| crystal | case | functional | remark | result |
|---|---|---|---|---|
| regular Si-O bond near the interface of SiO2 on Si0.75Ge0.25(001) strained to Si | 0.6 Å into the Si0.75Ge0.25 from interface 1, total charge 0, reaction: Si-O + H2 → Si-H + H-O | RPBE + transition-state theory with a kT/h prefactor | one path at one site in one model; the reactants have a lower arrangement; not checked against measurements | log10 k_f (k_f in s⁻¹, ZPE-corrected) at 125 °C -15.1; log10 k_f (k_f in s⁻¹, ZPE-corrected) at 400 °C -3.4 |
| O vacancy near the interface of amorphous HfO₂ on monolayer WSe₂ | 2.0 Å into the amorphous HfO2 from interface 1, total charge +1, reaction: H in the O vacancy → the vacancy + H on a nearby anion | r2SCAN+rVV10 + transition-state theory with a kT/h prefactor | one path at one site in one model; not checked against measurements | log10 k_f (k_f in s⁻¹, ZPE-corrected) at 125 °C -20.8; log10 k_f (k_f in s⁻¹, ZPE-corrected) at 400 °C -6.8; base-10 logarithm of the reverse rate constant (s⁻¹) including zero-point energy at 125 °C 9.9; base-10 logarithm of the reverse rate constant (s⁻¹) including zero-point energy at 400 °C 11.3 |
| a Si dangling bond (backed by three Si) near the interface of HfO2 on Si(001) | 0.6 Å into the Si from interface 1, the upper (001) face of Si against HfO2, total charge 0, reaction: Si-H → bare Si + H in a nearby bond | HISS + transition-state theory with a kT/h prefactor | one path at one site in one model; the same calculation in HSE06 missed its lab check | log10 k_f (k_f in s⁻¹, ZPE-corrected) at 125 °C -20.0; log10 k_f (k_f in s⁻¹, ZPE-corrected) at 400 °C -6.3 |
| V_O near the a-HfO₂/a-In₃GaZn₂O₈ interface | 1.4 Å into the amorphous HfO2 from interface 2, total charge +2, reaction: H in the O vacancy + H on a nearby anion → the vacancy + H2 | r2SCAN + transition-state theory with a kT/h prefactor | one path at one site in one model; the H2 is bound to the site; an end point may not be fully relaxed; may include a change elsewhere in the stack; the path dips below its start; not checked against measurements | log10 k_f (k_f in s⁻¹, ZPE-corrected) at 125 °C -1.6; log10 k_f (k_f in s⁻¹, ZPE-corrected) at 400 °C 4.5 |
| trivalent Ge center back-bonded to two Ge atoms and one O atom near the Ge(001)/Al₂O₃ interface | 0.3 Å into the Ge from interface 2, the lower (001) face of Ge against Al2O3, total charge 0, reaction: Ge-H → bare Ge + H in a nearby bond | HISS + transition-state theory with a kT/h prefactor | one path at one site in one model; not checked against measurements | log10 k_f (k_f in s⁻¹, ZPE-corrected) at 125 °C -14.2; log10 k_f (k_f in s⁻¹, ZPE-corrected) at 400 °C -2.9; base-10 logarithm of the reverse rate constant (s⁻¹) including zero-point energy at 125 °C 7.5; base-10 logarithm of the reverse rate constant (s⁻¹) including zero-point energy at 400 °C 10.0 |
| V_O near the a-ZrO₂/a-SiO₂ interface | 2.7 Å into the amorphous ZrO2 from interface 1, total charge +1, reaction: H in the O vacancy → the vacancy + H on a nearby anion | r2SCAN + transition-state theory with a kT/h prefactor | one path at one site in one model; not checked against measurements | log10 k_f (k_f in s⁻¹, ZPE-corrected) at 125 °C -23.4; log10 k_f (k_f in s⁻¹, ZPE-corrected) at 400 °C -8.4 |
| interfacial Ge dangling bond (Si₂Ge back-bonds) at SiO₂ on unstrained Si₀.₂₅Ge₀.₇₅(001) | 1.4 Å into the Si0.25Ge0.75 from interface 1, total charge 0, reaction: Ge• + H2O → Ge-OH + H | HSE06 + transition-state theory with a kT/h prefactor | one path at one site in one model; the released atom ends up bonded, not free; not checked against measurements | log10 k_f (k_f in s⁻¹, ZPE-corrected) at 125 °C -3.5; log10 k_f (k_f in s⁻¹, ZPE-corrected) at 400 °C 3.4; base-10 logarithm of the reverse rate constant (s⁻¹) including zero-point energy at 125 °C 2.1; base-10 logarithm of the reverse rate constant (s⁻¹) including zero-point energy at 400 °C 6.8 |
| V_O near the a-HfO₂/a-InGaZn₄O₇ interface | 0.9 Å into the amorphous InGaZn4O7 from interface 2, total charge +1, reaction: H in the O vacancy → the vacancy + H on a nearby anion | HSE06 + transition-state theory with a kT/h prefactor | one path at one site in one model; not checked against measurements | log10 k_f (k_f in s⁻¹, ZPE-corrected) at 125 °C -0.9; log10 k_f (k_f in s⁻¹, ZPE-corrected) at 400 °C 5.0; base-10 logarithm of the reverse rate constant (s⁻¹) including zero-point energy at 125 °C -1.7; base-10 logarithm of the reverse rate constant (s⁻¹) including zero-point energy at 400 °C 4.5 |
| C3≡Si• dangling bond near the Al₂O₃/4H-SiC(0001) interface | 0.8 Å into the 4H-SiC from interface 1, the Si face, (0001), of 4H-SiC against Al2O3, total charge 0, reaction: Si• + HF → Si-F + H | r2SCAN+rVV10 + transition-state theory with a kT/h prefactor | one path at one site in one model; a route with other bond changes is lower; not checked against measurements | log10 k_f (k_f in s⁻¹, ZPE-corrected) at 125 °C 3.4; log10 k_f (k_f in s⁻¹, ZPE-corrected) at 400 °C 7.5; base-10 logarithm of the reverse rate constant (s⁻¹) including zero-point energy at 125 °C 3.2; base-10 logarithm of the reverse rate constant (s⁻¹) including zero-point energy at 400 °C 7.4 |
| a Si dangling bond (backed by two Si and one O) near the interface of HfO2/nitrided SiO2 on Si(001) | 0.4 Å into the Si from interface 4, the lower (001) face of Si against SiO2, total charge 0, reaction: Si• + H2 → Si-H + H | r2SCAN+rVV10 + transition-state theory with a kT/h prefactor | one path at one site in one model; the released atom ends up bonded, not free; more than one step, with one saddle converged; the same calculation in HSE06 missed its lab check | log10 k_f (k_f in s⁻¹, ZPE-corrected) at 125 °C 2.1; log10 k_f (k_f in s⁻¹, ZPE-corrected) at 400 °C 6.8 |
| SiO₂/GaN(11̄00) interface with a nearby oxygen vacancy | 0.7 Å into the amorphous SiO2 from interface 1, total charge +1, reaction: H in the O vacancy → the vacancy + H on a nearby anion | r2SCAN + transition-state theory with a kT/h prefactor | one path at one site in one model; not checked against measurements | log10 k_f (k_f in s⁻¹, ZPE-corrected) at 125 °C -3.9; log10 k_f (k_f in s⁻¹, ZPE-corrected) at 400 °C 3.2; base-10 logarithm of the reverse rate constant (s⁻¹) including zero-point energy at 125 °C 10.6; base-10 logarithm of the reverse rate constant (s⁻¹) including zero-point energy at 400 °C 11.8 |
| threefold-coordinated Si with two C and one N neighbours and an unpaired dangling bond, near the nitrided SiO₂/4H-SiC(112̄0) interface | 0.6 Å into the 4H-SiC from interface 2, total charge 0, reaction: Si• + NH3 → Si-NH2 + H | HISS + transition-state theory with a kT/h prefactor | one path at one site in one model; the bonds that change differ from those named; an end point may not be fully relaxed; not checked against measurements | log10 k_f (k_f in s⁻¹, ZPE-corrected) at 125 °C -7.5; log10 k_f (k_f in s⁻¹, ZPE-corrected) at 400 °C 1.0; base-10 logarithm of the reverse rate constant (s⁻¹) including zero-point energy at 125 °C 2.1; base-10 logarithm of the reverse rate constant (s⁻¹) including zero-point energy at 400 °C 6.8 |